Simulation summary

1. InAl2As3 (Cc): r2SCAN+rVV10 ρ_calc 4.48 g cm⁻³, energy above the convex hull of competing phases 3 meV/atom, cohesive energy of the solid 3.74 eV atom⁻¹
2. monoclinic Ca7Cu16NiO32 (C2, No. 5): r2SCAN+U ρ_calc 5.15 g cm⁻³, energy above the convex hull of competing phases 22 meV/atom
3. orthorhombic ordered MgTe0.08S0.92 (Immm, No. 71): r2SCAN meta-GGA ρ_calc 2.90 g cm⁻³, cohesive energy of the solid 3.89 eV atom⁻¹
4. tetragonal LiTaWO6 (P-42_1m, No. 113): r2SCAN meta-GGA ρ_calc 7.65 g cm⁻³, energy above the convex hull of competing phases -6 meV/atom, cohesive energy of the solid 6.51 eV atom⁻¹
5. orthorhombic Zn4S3Cl2 (Cmc2_1, No. 36): r2SCAN+rVV10 ρ_calc 3.83 g cm⁻³, cohesive energy of the solid 3.11 eV atom⁻¹
6. monoclinic Ti12Ta12CuC12 (Pm, No. 6), without spin polarization: r2SCAN meta-GGA ρ_calc 9.83 g cm⁻³, cohesive energy of the solid 7.30 eV atom⁻¹, density of states at the Fermi energy 0.588 per eV per atom
7. monoclinic Ca2Lu2Si2O9 (P2_1/c, No. 14): r2SCAN meta-GGA ρ_calc 5.32 g cm⁻³, energy above the convex hull of competing phases 9 meV/atom, cohesive energy of the solid 6.63 eV atom⁻¹
8. MgAl2O4 (R3m): r2SCAN meta-GGA ρ_calc 3.58 g cm⁻³, energy above the convex hull of competing phases 24 meV/atom, cohesive energy of the solid 6.12 eV atom⁻¹; vs experiment: MgAl2O4 (Fd-3m): cohesive energy 6.101 eV per atom; MgAl2O4 (spinel, Fd-3m): density 3.6 g/cm³ (298 K)
9. trigonal CsZn3I7 (P3m1, No. 156): r2SCAN+rVV10 ρ_calc 4.76 g cm⁻³, energy above the convex hull of competing phases 40 meV/atom, cohesive energy of the solid 2.31 eV atom⁻¹
10. monoclinic Pb2HfO6 (P2_1/c, No. 14): r2SCAN+rVV10 ρ_calc 10.01 g cm⁻³, energy above the convex hull of competing phases 24 meV/atom, cohesive energy of the solid 5.28 eV atom⁻¹
11. orthorhombic Lu3Ir4Si4 (Immm, No. 71): DFT-LDA ρ_calc 13.41 g cm⁻³, energy above the convex hull of competing phases 82 meV/atom, density of states at the Fermi energy 0.41 per eV per atom
12. tetragonal Hf2RuSb2 (P-4m2, No. 115): r2SCAN meta-GGA ρ_calc 10.21 g cm⁻³, energy above the convex hull of competing phases 103 meV/atom, cohesive energy of the solid 5.37 eV atom⁻¹, density of states at the Fermi energy 0.17 per eV per atom
13. high-pressure clinoenstatite (magnesium metasilicate) (C2/c, No. 15): r2SCAN meta-GGA ρ_calc 3.30 g cm⁻³, energy above the convex hull of competing phases 9 meV/atom, cohesive energy of the solid 6.04 eV atom⁻¹; vs experiment: MgSiO3 (enstatite (orthorhombic), Pbca): density 3.18 g/cm³ (293 K)
14. Cu12Cd6ThGe5Te24 (C2): HSEsol ρ_calc 6.18 g cm⁻³, energy above the convex hull of competing phases 46 meV/atom
15. monoclinic Ca8Gd15AuO32 (C2/m, No. 12): r2SCAN meta-GGA ρ_calc 6.14 g cm⁻³, energy above the convex hull of competing phases 98 meV/atom, cohesive energy of the solid 6.39 eV atom⁻¹
16. TiGe2NbO6 (P1): r2SCAN meta-GGA ρ_calc 4.22 g cm⁻³, energy above the convex hull of competing phases 158 meV/atom, cohesive energy of the solid 5.85 eV atom⁻¹